Calculated properties

crystal, symmetry, system, theory, remark, result
bare Mo(110) surface versus an amorphous Si₃N₄ surface with 4.3 NH₂ per nm² and 4.3 NH per nm², -, "initial uptake of Mo(CO)6 after the inhibitor ethanol (100 Pa; a layer with a one-molecule gap in each cell wherever it stays), gas-phase precursor at a pressure of 10 Pa", transition-state theory on r2SCAN+rVV10 (no better than guessing on published processes), "this method missed its lab check on sticking probabilities; first steps on ideal surfaces, not a film's selectivity; one patch of a glass that a learned potential made; the slab has a lower form; this approach missed its lab check on selectivity; uptake on Mo(110) is rough; uptake on Si3N4 is rough", log10 of the uptake rate on Mo(110) over that on Si3N4 (150 °C) 11.8; log10 of the uptake rate on Mo(110) over that on Si3N4 (250 °C) 10.3; log10 of the uptake rate on Mo(110) over that on Si3N4 (350 °C) 9.3
Si(110) surface with its remaining dangling bonds terminated by H, -, "reaction Ge2H6(g) → GeH3* + GeH3* (dissociative adsorption) at two bonded surface atoms (bare Si and bare Si), 1.25 nm² slab cell", transition-state theory on HSE06-D3(BJ)//r2SCAN+rVV10 with a ωB97M-V cluster correction, r2SCAN+rVV10 missed its lab check on barriers, "log10 of the rate of crossing the barrier in s⁻¹ (from the gas at 1 Torr, per free site, 400 °C) 1.2; log10 of the rate of crossing the barrier in s⁻¹ (from the gas at 1 Torr, per free site, 600 °C) 1.4; log10 of the rate of crossing the barrier in s⁻¹ (from the gas at 1 Torr, per free site, 800 °C) 1.5; log10 of the rate of crossing the barrier in s⁻¹ (from the gas at 1 Torr, per free site, 1000 °C) 1.6; log10 of the rate constant of crossing the barrier in s⁻¹ (from the adsorbed state, 400 °C) 8.4; log10 of the rate constant of crossing the barrier in s⁻¹ (from the adsorbed state, 600 °C) 9.4"
gas-phase reaction Hf(OMe)4 + H2O → Hf(OH)(OMe)3 + MeOH, -, -, r2SCAN-D4//PBE0-D3(BJ), not checked against measurements, reaction enthalpy at 298 K 8.7 kJ/mol
GaN, "P6₃mc, #186", "wurtzite, (10-10)[0001] shear, all other stress components relaxed", DFT (PBEsol), -, true shear stress (at 21% shear strain) 18.2 GPa; true shear stress (at 24.5% shear strain) 20.7 GPa; true shear stress (at 28% shear strain) 22.9 GPa; true shear stress (at 31.5% shear strain) 24.7 GPa
CHOH adsorbed on Si-terminated NiSi2(111), -, -, rev-vdW-DF2, -, net Bader charge on the adsorbate -0.65 e; work function change on adsorption (one adsorbate per 1.15 nm²) 0.02 eV; highest harmonic wavenumber of the adsorbate 3377 cm-1
"Ir(111)-(2×2)-O (θ = 1/4, fcc sites)", -, "Si atom (in C6H19N3Si; bonded to 3 N, and to O of the surface) of reacted SiH(NMe2)3 (rearranged), surface coverage 0.98 nm⁻²", r2SCAN on r2SCAN+rVV10 geometries, other products may be lower, Bader charge of Si (ground state) 3.07 e
Hf₀.₅Zr₀.₅O₂ in the polar orthorhombic Pca2_1 structure with Ca replacing 3.12% of the cations and O vacancies on 1.56% (compensating) and 1.56% (uncompensated) of the O sites, -, "stress-free cell, one SQS of composition Zr₁₆Hf₁₅CaO₆₂, uniform +P to -P reversal, polar ↔ spacer layers", HSE06 on r2SCAN+rVV10 geometries, not checked against measurements, switching barrier 50.1 meV per formula unit
a free-standing (110) film of 5 cation layers cut from polar orthorhombic (Pmn21) HfO2, -, "indexed on a 3.4 × 5.1 × 3.8 Å cell, with 2 × (O replaced by NH) on each face per 47 Å² cell", r2SCAN on r2SCAN+rVV10 geometries, not checked against measurements; sensitive to the arrangement of H, magnitude of the difference between its faces' vacuum levels 0.01 eV
free-standing (100) slab of antipolar orthorhombic (Pbca) Hf₀.₅Zr₀.₅O₂ with 2 cation layers, -, "indices defined for lattice constants 10.0, 5.2, 5.1 Å, hafnium and zirconium occupying alternate planes, nothing adsorbed", one-shot HSE06 on r2SCAN+rVV10 orbitals and geometries, not checked against measurements, surface energy (mean of both faces) 1.7 J/m2; energy relative to the bulk monoclinic (P21/c) phase 1443.8 meV per cation; energy of the crystal that it was cut from relative to the bulk monoclinic (P21/c) phase 54.8 meV per cation
argutite (GeO₂), -, "missing oxygen atom, charge +1, spin 1/2, about C2v symmetry, nucleus: Ge with 5 O at 1.78 to 1.85 Å, 3.7 Å from the atom with the most spin", HSE06 hybrid DFT, this charge is never the stable one; the isotropic part lacks core polarization, isotropic ⁷³Ge hyperfine coupling a -13.6 MHz; axial ⁷³Ge hyperfine coupling b (A∥ = a + 2b) -1.05 MHz
free pair of neutral silicon and niobium atoms, -, "state: lowest found, energy reference: free atoms", scalar-relativistic PBE0, not checked against measurements, interaction energy (0.2 Å apart) 10554.0 eV; interaction energy (0.25 Å apart) 6471.0 eV; interaction energy (0.3 Å apart) 4219.8 eV; interaction energy (0.35 Å apart) 2911.1 eV; interaction energy (0.4 Å apart) 2098.4 eV; interaction energy (0.45 Å apart) 1533.8 eV
bare RuAl(110), -, "surface Ru atom (bonded to 6 Al and 4 Ru, and to B and Cl of the adsorbate; 0.1 Å above the adsorbate-free surface's top heavy atom; one of 2 alike) beside reacted BCl3 (split into BCl2 (on Ru) and Cl (on Al and Ru)), coverage 1.00 per nm²", PBEsol ΔSCF on r2SCAN+rVV10 geometries, "its lab check passed, but had no case like this; its calibration, in a metal, may not carry over; other products may be lower", "core-level Ru 3d5/2 binding energy (from the Fermi level, calibrated to one measured line) 278.93 eV"
TiN, "Fm-3m, #225", [111] tensile deformation with full transverse and shear relaxation, DFT (PBEsol), -, true tensile stress (at 15% tensile strain) 58.9 GPa
Ni(CH₃)Cl adsorbed on the Al/Ni-terminated NiAl(110) surface, -, -, rev-vdW-DF2, this method missed its lab check, "formation energy (against Ni(s), CH4(g), HCl(g) and H2(g)) -0.06 eV"
gas-phase dissociative ionization e⁻ + MgCl(OSiMe3) → Mg(OSiMe3)⁺ (rearranged) + Cl + 2 e⁻, -, -, B2GP-PLYP-D3(BJ)//ωB97X-D3(BJ), not checked against measurements, thermochemical threshold energy at 0 K 11.80 eV
adsorbate-free CoSi₂(111) cut to expose an intact Si-Co-Si sandwich layer, -, "surface Si atom (bonded to 3 Co and 2 Si, and to C of the adsorbate; level with the adsorbate-free surface's top heavy atom; one of 2 alike) beside reacted hexafluorobutadiene (split into C4F5 (on Co and Si) and F (on Si)), surface coverage 0.91 nm⁻²", r2SCAN ΔSCF on r2SCAN+rVV10 geometries, "its lab check passed, but had no case like this; other products may be lower", "core-level Si 2p3/2 binding energy (from the Fermi level, calibrated to one measured line) 98.99 eV; core-level Si 2p3/2 binding-energy shift (relative to the substrate's own line) -0.40 eV; initial-state part of the Si 2p3/2 shift (relative to the substrate's own line) -0.41 eV; final-state (screening) part of the Si 2p3/2 shift (relative to the substrate's own line) 0.01 eV"